Crystal, Space group, Case, Method, Result
Ag2PbGeO4, "P-3m1, trigonal", -, SevenNet-l3i5 (machine-learned potential), bulk modulus B 95 GPa
CsRbCr2F8, "Pmmn, orthorhombic", -, r2SCAN, total magnetic moment per atom 0.00 Bohr magnetons per atom
Ta2Mo2O11, R-3m, -, PBE+D3(BJ), atomic volume 15.7 Å³/atom
Hg2Cd5S6Te, "R3m, rhombohedral", constrained to the Hg2Zn5S6Te lattice, PBEsol, average nearest-neighbor distance 2.410 Å; average distance from the Cd site to its 4 nearest neighbors 2.442 Å